- star-C4 adsorbed on Ir(211), star-C4: three bare carbon atoms around a fourth: rev-vdW-DF2 (remark: the surface itself rearranges) shortest C-Ir distance (adsorbate C, surface Ir) 1.92 Å, longest C–C bond in the adsorbed species 1.48 Å